DFT results

(101)-oriented α-cristobalite SiO2 capped with 4.9 OCH3 per nm² of surface, (dimethylamino)trimethylsilane adsorbed, 1.63 nm² supercell
functional: r²SCAN+rVV10
remark: not checked against measurements; a lower, reacted state exists
molecular adsorption energy (negative if bound): -0.48 eV

one Pd atom on free-standing pristine monolayer 1T-TiS2
functional: HSE06+rVV10 on r²SCAN+rVV10 geometries
remark: the same calculation in r2SCAN+rVV10 missed its lab check
−ΔE_ads at the most stable site, relative to the free atom: 3.12 eV
ETS − E_free atom for penetration through the sheet: -0.77 eV

LuOs2Si2 (I4/mmm)
functional: RPBE
remark: not checked against measurements
(ħω_p,a)²: 18.9 eV²
squared Drude plasma frequency (ħω_p)² along c: 25.9 eV²

β-Si3N4 (P63/m), Ge on Si's site next to a vacancy of N, on the N site with 3 Si neighbours at a mean 1.74 Å, net spin 0 μB at charge +1 and 1 μB at charge 0, in a metastable form at charge 0
functional: DFT (r2SCAN)
remark: such values missed their lab check
E_rel (q = +1, from the q = 0 geometry): 0.80 eV
Huang–Rhys factor on the q = +1 potential energy surface, starting from the q = 0 structure: 18
effective phonon frequency ħΩ for charge state +1 in the +1/0 configuration coordinate diagram: 36 meV
E_rel (q = 0, from the q = +1 geometry): 0.80 eV
Huang–Rhys factor on the q = 0 potential energy surface, starting from the q = +1 structure: 18
effective phonon frequency ħΩ for charge state 0 in the +1/0 configuration coordinate diagram: 36 meV

H_i in a-In-Ga-Zn-O (In:Ga:Zn = 10:1:1), site with 1 In neighbours, averaged over 4 sites
functional: hybrid DFT (HSE06)
remark: a learned potential made the glass; probably too shallow; leaves out levels buried in the valence band
occupied Kohn-Sham level of H relative to the CBM, charge state -1: -1.60 eV

gas-phase ion-pair formation e⁻ + GeMeCl3 → GeMeCl2⁺ + Cl⁻ + e⁻
functional: PBE0-D3(BJ)//ωB97X-D3(BJ)
remark: not checked against measurements
minimum energy thermochemically required for the reaction at 0 K: 8.12 eV

La impurity replacing Hf at the 180° DW on (010) in the polar o-phase (Pca2_1) of HfO2, tetragonal mode in antiphase across the wall, in-register polar layers (Pbca-like), -1 charge state, defect position (0, 0, 0) in nonpolar parent cell units, one defect every 106 Å² of wall, wall motion via oxygen crossing the cation layer
functional: r²SCAN on r²SCAN+rVV10 geometries
remark: not checked against measurements
domain-wall motion barrier without the defect, for the same wall area: 1.609 eV

Zr-doped wurtzite Al0.75Sc0.25N with Zr on 6.25% of cation sites and charge-compensating vacancies on 2.08% of cation sites, (0001) film, biaxial strain ε = -1%, one quasi-random cation arrangement in an Al32Sc12Zr3N48 cell
functional: DFT (r2SCAN)
remark: the same calculation in r2SCAN+rVV10 missed its lab check
k_t²: 16.8 %

diffusion of the Sc self-interstitial along the coincidence interface of Al3Sc(111) with N-terminated WC-type TaN(0001), lattices matched 1:4 by surface cells, in-plane rotation 0°, TaN lattice strained to fit by -1.6% and -1.6%
functional: DFT (r2SCAN)
remark: this method missed its lab check; an idealized interface; the defect's lowest form includes an antisite, and might come apart; a path might leave an antisite behind; the defect probably lies lower away from the interface
migration barrier along [10-1]: 2.75 eV
migration barrier along [-12-1]: 2.75 eV
excess migration barrier over bulk for the easiest direction: 1.95 eV
migration barrier in the easiest direction minus the bulk's, plus the segregation energy: -0.10 eV

gaseous Ir(SiH3)(CO)2⁺, cation of: dicarbonyl(silyl)iridium
functional: ωB97M-V//ωB97X-D3(BJ)
GS spin multiplicity: 2

freestanding (001)-oriented ZrO2 thin film 2 cation layers thick, cut from the ferroelectric orthorhombic Pca2_1 phase, polar axis [001], substitutions of 2 F for one O, 2 per side per 27 Å², surfaces named by the polarization before relaxation
functional: r²SCAN+rVV10
remark: not checked against measurements; the film left that phase as it relaxed, and what it became depends on the search
average cation Bader charge in cation layer 1 (counted from the positive polar surface): 2.79 e
average cation Bader charge in cation layer 2 (counted from the positive polar surface): 2.79 e

Ru(0001), with a quarter layer of O in hcp hollows (2×2), Cl atom (bonded to 3 Ru of the surface) of reacted SiMe2Cl2 (split into C2H6ClSi (on O and Ru) and Cl (on Ru)), coverage 0.99 per nm²
functional: RPBE ΔSCF on r²SCAN+rVV10 geometries
remark: not checked against measurements; other products may be lower
core-level Cl 2p3/2 binding-energy shift (relative to Cl bonded to Si in gaseous SiMe2Cl2, after adding the adsorbate-free surface's work function): -2.10 eV